Simulation summary

compound & symmetry & system & method & remark & result \\
\hline
hydroxylated monoclinic HfO2(-111), with 2.3 terminal OH, 2.3 bridging OH and 2.3 H2O per nm² & - & one impact of a neutral 50 eV Ar atom, incident along the normal, aimed at a point 0.1 Å from the highest Hf atom, on a line that passes 1.78 Å from O 1.0 Å below the top and 0.10 Å from Hf 2.1 Å below the top, slab at 0 K & r²SCAN molecular dynamics & the pseudopotentials make the closest collision's repulsion too high; one trajectory, not a mean & largest depth attained by Ar along the inward normal from the uppermost host atom (negative above it) 0.79 Å; projectile–H distance of closest approach 2.17 Å; projectile–Hf distance of closest approach 1.38 Å; projectile–O distance of closest approach 1.98 Å \\
α-cristobalite SiO₂(101) surface with 4.9 single silanol groups per nm² & - & band of the bend of CH bonded to two C and Ru (mixed with the C-C stretch of CH bonded to two C and Ru; the 3rd highest in wavenumber of 6 such; 2 modes per cell) at the reacting site after the step O-H* + RuCpEt(CO)2 → O-Ru(C5H5)(CO)2* + C2H6, simulation cell of 1.6 nm² & DFT-PBEsol & not checked against measurements; the product may have lower forms & infrared intensity per cell for polarization perpendicular to the surface 2.3 km/mol \\
surface reaction SiCl₄* → SiCl₃* + Cl* over Si-terminated CoSi₂(111) with a preadsorbed cyclopentadienyl density of 3.4 per nm² & - & A = 1.49 nm² & harmonic transition-state theory on optB88-vdW//rev-vdW-DF2 & the same calculation in rev-vdW-DF2 missed its lab check on clean surfaces' barriers; the barrier may be too high, as the path starts above the reactants' lowest state; the surface itself rearranges; the layer rearranges into a higher form than its reference, and a lower one may exist; the search may have missed a lower arrangement of the layer; the barrier may be too low, as DFT didn't follow the whole path; may be too fast, as any rise to the separated fragments isn't counted & log10 of the forward rate coefficient in s⁻¹ at 200 °C -2.8; log10 of the forward rate coefficient in s⁻¹ at 300 °C 0.1; log10 of the forward rate coefficient in s⁻¹ at 400 °C 2.1; log10 of the reactive sticking coefficient at 300 °C, neglecting site blocking by the layer -11.0 \\
diamond-cubic germanium & #227 & substitutional Ga impurity complexed with a substitutional N impurity (Ga(Ge)–N(Ge)), at the measured lattice, charge 0, atom: Ge with 1 N at 2.08 Å and 3 Ge at 2.50 to 2.52 Å, 2.1 Å from the defect & r²SCAN ΔSCF & such values missed their lab check; one k-point can split like atoms by about 0.3 eV; less sure, as charge may have moved towards the hole & binding-energy shift of the Ge 2p photoemission peak from its position in the defect-free material 0.64 eV; final-state term of the Ge 2p CLS (referenced to the defect-free bulk) 0.08 eV \\
gas-phase ion-pair formation e⁻ + RhCp(CO)(thf) → Rh(CO)(thf)⁺ + Cp⁻ + e⁻ & - & thf: tetrahydrofuran & r²SCAN-D4//ωB97X-D3(BJ) & not checked against measurements; a ground state's spin is unsure & thermochemical reaction threshold ΔE(0 K) 7.97 eV \\
the reaction Ti(CH3)2Cp2* → Ti(CH3)2(Cp)* + (Cp)* on Si-terminated TiSi(210) (axes b < c < a) & - & - & RPBE//rev-vdW-DF2 & DFT didn't follow the whole path; the saddle is mainly another motion than the bond's breaking; the reactant is unbound in this method, so this means little & energy barrier for the surface reaction from the adsorbed initial state 1.57 eV \\
P_Si–H complex near the interface between SiO₂ and the polar faces of 4H-SiC & - & 0.8 Å into the 4H-SiC from its (0001) silicon-face interface with SiO₂ (interface 1) & DFT-r2SCAN & one site in one model; not checked against measurements & dissociation energy for release of a free H atom, defect charge q = +1 in both initial and final states 2.58 eV; H binding energy E_B w.r.t. the free atom in the p-type limit (E_F at the VBM of 4H-SiC, positive means bound) 3.00 eV; binding energy relative to an isolated H atom with the Fermi level at midgap of 4H-SiC (positive = bound) 2.58 eV \\
4H-carborundum & - & N replacing C complexed with N at an interstitial site (N(C)–Nᵢ), 4H polytype, charge +1, Cs symmetry, local vibrational mode: the 2nd highest of 5 & PBEsol at r²SCAN's lattice & - & harmonic vibrational frequency 1048 1/cm \\
non-crystalline LaAlO₃ & - & reaction Al-O + NH3 → Al-NH2 + H-O of one molecule with one Al-O bond, one representative site: d(Al–O) = 1.76 Å, attacked Al neighbors 4 O, leaving O neighbors 2 Al + 1 La, ∠Al–O–X = 120°, 134° from this bond & PBE0-D3(BJ) on r²SCAN+rVV10 geometries & a learned potential made the glass & calculated Γ-point band gap of the cell before the molecule is introduced 5.87 eV; calculated Γ–Γ gap of the periodic cell at the reactant-complex geometry 5.80 eV \\
oxygen interstitial close to the amorphous HfO₂/amorphous In₂O₃ interface & - & 1.7 Å into the amorphous HfO2 from interface 2, bonded to 2 In + 1 O at charge +2, bonded to 2 Hf + 1 In at charge -2 & TASK & one site in one model; shallow levels aren't counted; includes a wider rearrangement of the stack; the defect moves or rebonds away from this site; its depth differs with its charge & lowest-formation-energy charge state with the Fermi level at the valence band edge of amorphous In₂O₃ 2 e; stable defect charge for the Fermi level at the bottom of the conduction band of amorphous In₂O₃ -2 e \\
hexagonal MoP (molybdenum monophosphide) & #187 & Rh replacing Mo (Rh(Mo)) & RPBE on r²SCAN geometries & not checked against measurements & dissolution energy of Rh with elemental bulk Rh and Mo as reference states 1.07 eV \\
amorphous In-Ga-Zn-O (In:Ga:Zn = 2:3:1) & - & In atom (neighbours O at 2.00, 2.04, 2.08 and 2.12 Å; nearest metal Zn at 2.93 Å; 2.39 Å from the defect) at an O vacancy (charge +2; the missing O was bonded to 3 In and 1 Ga; nearest metals In at 2.4 Å, In at 2.4 Å, In at 2.5 Å, Ga at 2.6 Å and Ga at 2.6 Å) & LAK ΔSCF on r²SCAN geometries & not checked against measurements; a learned potential made the glass; includes a lasting rearrangement of the glass; without the cell's charged background, about 0.2 eV higher per unit of positive charge & XPS chemical shift ΔE_b of the In 3d level relative to its mean in the defect-free film 0.27 eV \\
H-terminated Si(110) with one H per top-layer Si atom & - & etch step (*Si)(*SiH)2Si(OH) + OH(g) → Si-O-Si, with the radical bridging the two atoms whose bond has parted (OH• breaking the Si-Si chain bond), cell area 1.25 nm² & RPBE//r²SCAN+rVV10 & not checked against measurements & energy of reaction, separated reactants to product -1.52 eV \\
orthorhombic TiSi₂ (titanium disilicide) & #70 & bound I–vacancy pair, with the vacancy on the Ti site,, I with 4 Ti and 10 Si neighbors, one Si leaving its site to form the antisite Si_Ti & DFT-r2SCAN & - & partial charge on iodine from Bader analysis -0.59 e; V_Bader(I) 22.5 Å^3 \\
bare TiN(100) & - & one impact of a neutral 5 eV H atom, incident along the normal, aimed at a point 0.1 Å from the highest Ti atom, on a line that passes 0.10 Å from Ti 0.2 Å below the top and 0.10 Å from N 2.2 Å below the top, slab at 0 K, depths below the host's highest atom, negative above it & r²SCAN molecular dynamics & one trajectory, not a mean; leaves out the loss to the electrons, which may be larger & distance from the projectile to the nearest atom at 0.3 fs 2.84 Å; distance from the projectile to the nearest atom at 2.1 fs 2.20 Å; distance from the projectile to the nearest atom at 3.9 fs 1.57 Å; distance from the projectile to the nearest atom at 6.1 fs 1.03 Å; distance from the projectile to the nearest atom at 7.1 fs 1.14 Å; distance from the projectile to the nearest atom at 9.2 fs 1.81 Å \\
HfZrO4 & Pc & C on O's site next to Sr on Hf's site, polar orthorhombic phase, Hf and Zr in alternate (001) planes, charge -2, on the O site with 2 Hf at 2.12 to 2.24 Å and 2 Zr at 2.15 to 2.26 Å, atom: Sr with 7 O at 2.32 to 2.89 Å and 1 C at 2.54 Å, part of the defect & r²SCAN ΔSCF & such values missed their lab check, which had only other elements & Sr 3d core-level binding energy shift relative to substitutional Sr on the Hf site in charge state -2 0.24 eV; initial-state contribution to the Sr 3d core-level shift relative to substitutional Sr on the Hf site in charge state -2 0.33 eV; final-state relaxation contribution to the Sr 3d BE shift (reference: Sr on the Hf sublattice at charge -2) -0.09 eV \\
gas-phase dissociative electron attachment e⁻ + CoCp(C4H6) → Co(C4H6)⁻ + Cp & - & ligand: butadiene & B2GP-PLYP-D3(BJ)//ωB97X-D3(BJ) & not checked against measurements; the double hybrid and the other functionals disagree; a ground state's spin is unsure & thermochemical reaction threshold ΔE(0 K) 5.01 eV \\
N interface diffusion at the Ru(0001) ∥ TiN(111) CSL interface (Ti termination) & - & surface cell ratio 16:13, misorientation 13.9°, ε1 = 0.3% and ε2 = 0.3% in TiN & RPBE & the same calculation in r2SCAN missed its lab check; an idealized interface & total activation energy for diffusion along [21̄1̄0] 2.30 eV; total activation energy for diffusion along [011̄0] 2.30 eV; activation energy in the easiest direction minus the bulk value 1.42 eV; ΔQ + E_seg for the direction of lowest activation energy, with ΔQ = Q_gb − Q_bulk -1.35 eV \\
Co substituting for Ni at the Σ7 (321)[-111] symmetric tilt grain boundary in CsCl-type NiAl & - & 3.26 solute atoms per nm² & PBEsol + Landauer transport & the same calculation in r2SCAN missed its lab check on pure metals' clean boundaries; what a magnetic solute adds depends strongly on the functional; the functionals differ on the solute's moment; may not be converged; its magnetic state is unsure & RA of the spin-up channel alone 1.83 fΩ m²; AR_↓ 1.83 fΩ m² \\
a-HfO₂/a-InGaZn₄O₇ stack & - & O vacancy (charge +2; 3.1 Å into the amorphous HfO2 from the interface; nearest its centre are O at 1.4 Å, Hf at 1.9 Å and O at 2.2 Å) in a stack & PBEsol on HSE06 geometries & atoms' shifts narrowly missed their lab check; one small model of the interface; includes a wider rearrangement of the stack & defect-induced ΔE_B(O 1s) (initial state, one atom 3.4 Å from the defect center, lower of 2 distinct values there) 0.16 eV; defect-induced O 1s XPS binding energy shift in the initial-state approximation for the one atom of the higher-valued of 2 types located 3.4 Å from the center of the defect 0.24 eV; defect-induced initial-state Zn 2p core-level shift for one atom 3.6 Å from the defect center 0.17 eV; defect-induced initial-state Hf 4f core-level shift for one atom 3.7 Å from the defect center 0.91 eV \\
a-SiO₂/a-InGaZnO₄ stack & - & added N atom (bonded to 1 Si at 1.70 Å, 2 Zn at 1.95 to 2.18 Å and 1 In at 2.15 Å; 0.2 Å into the amorphous InGaZnO4 from the interface) at an O vacancy with 2 N in place of 2 O beside it (charge +2; 1.1 Å into the amorphous InGaZnO4 from the interface) in a stack & HSE06 ΔSCF & atoms' shifts narrowly missed their lab check; one small model of the interface; includes a wider rearrangement of the stack; an unsure alignment & N 1s BE vs. amorphous InGaZnO₄ VBM (calibrated to one measured line) 393.86 eV \\
protolytic elimination of HF from W(NH₂)₃F₃ + NH₃ to form W(NH₂)₄F₂ in the gas phase & - & - & r²SCAN-D4//ωB97X-D3(BJ) & the same calculation in ωB97M-V missed its lab check on transition metals' reaction enthalpies & molar reaction enthalpy Δ_rH at T = 298 K 94.6 kJ/mol \\
germanium vacancy close to the interface between SiO₂ and Si₀.₅Ge₀.₅(001) strained to the Si lattice constant & - & 2.0 Å into Si₀.₅Ge₀.₅ from interface no. 2, site having 1 Ge and 3 Si atoms as bonding partners & DFT-HSE06 & one site in one model; one charge is only metastable; the defect moves or rebonds away from this site; includes a wider rearrangement of the stack; its rebonding leaves an atom further out short of a bond; not converged with the cell's size; this method missed its lab check; includes rebonding & mass-weighted displacement ΔQ between charge states 0 and -3 32.3 amu^½ Å \\
bare anatase TiO2(101) & - & F atom (bonded to C; one of 7 alike) of intact adsorbed octafluorocyclobutane, coverage 0.86 per nm² & HSE06 ΔSCF on r²SCAN+rVV10 geometries & not checked against measurements & chemical shift ΔE_b of the fluorine 1s binding energy relative to fluorine bonded to carbon in C₄F₈ vapour -0.46 eV \\